Simulation summary

compound; space group; case; theory; remark; result; observed
Zr7P4O8; P-1; +0.5% uniaxial strain along [010]; HSE06@PBE; -; calculated band gap 1.37 eV; -
CaCdO2; P4/mmm; -; DFT-r2SCAN; -; "density of states N(E) averaged over approximately EF ± 0.2 eV 0.061 states/eV per atom; single-crystal elastic constant C11 264.1 GPa; single-crystal elastic constant C12 176.9 GPa; single-crystal elastic constant C13 0.61 GPa; single-crystal elastic constant C33 159.4 GPa; single-crystal elastic constant C44 -4.18 GPa"; -
Ag2Cl; P-3m1, no. 164; -; PET-OMat-S (machine-learned potential); -; volume 20.0 Å³/atom; -
rammelsbergite (nickel diarsenide); Pnnm, no. 58; +0.8% biaxial strain parallel to (001); r2SCAN+rVV10; -; density of states N(E) averaged over approximately EF ± 0.2 eV 0.365 states/eV per atom; -
nitinol (TiNi); P4/nmm, no. 129; +3% biaxial strain parallel to (001); optB86b-vdW; -; "density of states at the Fermi level 1.398 states/eV per atom; avg. Fermi velocity vF 1.976 10⁵ m/s; energy difference ΔE with respect to the unstrained lattice 15.96 meV/atom; average in-plane stress (tensile positive) 6.062 GPa"; -
Ca2ScNbO6; Pmm2; -; DFT-r2SCAN; doubtful: it includes the strain energy of another functional's geometry; ΔHf -3.24 eV atom⁻¹; -
cubic PZO; Pm-3m, no. 221; -; DFT-PBEsol; -; "a 4.141 Å; ρ_calc 8.103 g/cm^3; mean nearest-neighbour distance 2.242 Å"; a = 4.161 Å (cubic perovskite, 520 K), density = 7.9826 g/cm³ (cubic perovskite, 520 K, X-ray density from lattice constant)
Pb2CGe; P3m1; -; DFT-r2SCAN; -; density of states N(E) averaged over approximately EF ± 0.2 eV 0.280 states/eV per atom; -
TaGeSi; P3212, no. 153; -; DFT-r2SCAN; -; density of states N(E) averaged over approximately EF ± 0.2 eV 0.355 states/eV per atom; -
Ga2Al2PAs3; P-4m2, no. 115; -; HSE06@PBE; -; calculated Eg (direct) 1.928 eV; -
Sn2SeCTe5; P3m1, no. 156; with the lattice vectors of Ge2SeCTe5; rev-vdW-DF2; doubtful: the result may have an error that comes from the set-up or the analysis; first-shell ⟨d⟩ at the Sn site 3.022 Å; -
Zr2W3N5; R-3m, no. 166; with the lattice vectors of Zr2V3N5; DFT-PBE; -; density of states N(E) averaged over approximately EF ± 0.2 eV 0.448 states/eV per atom; -
LaY3O6; R3, no. 146; +2.4% biaxial strain parallel to (0001); DFT-PBE; -; effective mass of electrons 0.56 m₀; -
Ti2SiGe3; C2; -1% uniaxial strain along [001]; DFT-r2SCAN; -; "density of states N(E) averaged over approximately EF ± 0.2 eV 0.329 states/eV per atom; energy difference ΔE with respect to the unstrained lattice 1.374 meV/atom; uniaxial tensile stress (negative in compression) -2.800 GPa"; -
4H-silicon carbide; P63mc, no. 186; +4.5% biaxial strain parallel to (0001); DFT-PBEsol; -; "energy difference ΔE with respect to the unstrained lattice 70.46 meV/atom; average in-plane stress (tensile positive) 22.12 GPa"; -
BiGaSe2Te; P3m1, no. 156; -; DFT (LDA); -; ΔHf -0.27 eV atom⁻¹; -
HfSnO4; C2/m; -; DFT-PBE; -; "ρ_calc 7.000 g/cm^3; mean nearest-neighbour distance 2.071 Å; a 11.32 Å; unit-cell parameter b 4.037 Å; c lattice constant 8.036 Å; angle between the a and c axes of the conventional cell 111.1 deg"; -
TiGeSi2N4O2; P1; +1.2% uniaxial strain along [010]; DFT (LDA); -; calculated band gap 2.51 eV; -
cubic perovskite barium metaplumbate; -; -; LAK; doubtful; density of states N(E) averaged over approximately EF ± 0.2 eV 0.113 states/eV per atom; -
HfNbCN; P3m1, no. 156; -; PW91; -; "density of states N(E) averaged over approximately EF ± 0.2 eV 0.173 states/eV per atom; avg. Fermi velocity vF 4.666 10⁵ m/s"; -
GeMnO3; R-3; on the lattice of GeTiO3; rev-vdW-DF2; -; "mean nearest-neighbour distance 1.934 Å; average nearest-neighbor distance at the 6-coordinate Mn site 1.920 Å"; -
Ge2Bi2S2Te3; Cm, no. 8; -; PET-OMat-S (machine-learned potential); without LO-TO splitting; highest optical phonon frequency at Γ 295 cm⁻¹; -
YSc2B3N6; C2, no. 5; -; DFT-PBEsol; -; "ρ_calc 3.208 g/cm^3; mean nearest-neighbour distance 1.545 Å; a 5.491 Å; unit-cell parameter b 10.91 Å; c lattice constant 5.638 Å; angle between the a and c axes of the conventional cell 115.1 deg"; -
boron nitride (BN); F-43m, no. 216; -; PBE0; -; calculated band gap 6.62 eV; band gap = 6.4 eV (zincblende, 300 K, indirect)
In5GaN6; P3m1, no. 156; ε_[11-20] = -2%, uniaxial; DFT-r2SCAN; -; "a 3.493 Å; c lattice constant 17.07 Å; ρ_calc 6.797 g/cm^3; mean nearest-neighbour distance 2.098 Å; smallest first-neighbour distance of indium 2.134 Å; longest In bond length in the first coordination shell 2.184 Å"; -
Ti4S3Se4Te; P3m1, no. 156; -; DFT (LDA); -; density of states N(E) averaged over approximately EF ± 0.4 eV 0.527 states/eV per atom; -
GeScInSe4; I-4m2; -; LAK; doubtful; density of states N(E) averaged over approximately EF ± 0.2 eV 0.153 states/eV per atom; -
rhombohedral perovskite LAO; -; -; DFT-PBE; doubtful: it includes the strain energy of another functional's geometry; E − E(Imma) -0.07 meV/atom; -
YCo5; P6/mmm; -1% biaxial strain in the (10-10) plane; DFT-PBE; -; "density of states N(E) averaged over approximately EF ± 0.2 eV 1.584 states/eV per atom; DOS spin polarization near EF -78.94 %; largest atomic spin magnetic moment 1.521 μB; energy difference ΔE with respect to the unstrained lattice 2.007 meV/atom; average in-plane stress (tensile positive) -2.334 GPa"; unstrained YCo5 (CaCu5 type, P6/mmm): ordered moment = 1.74 μB (for Co, neutron diffraction)
VTaCSi; R3m, no. 160; ε_[0001] = +2%, uniaxial; LAK; -; "density of states N(E) averaged over approximately EF ± 0.2 eV 0.882 states/eV per atom; avg. Fermi velocity vF 3.466 10⁵ m/s"; -
O3-sodium chromite; -; at 5 GPa; DFT-PBEsol; -; largest atomic spin magnetic moment 2.436 μB; -
BaSrZrTiO6; F-43m, no. 216; +1% biaxial strain parallel to (001); DFT-PBE; -; volume 13.8 Å³/atom; -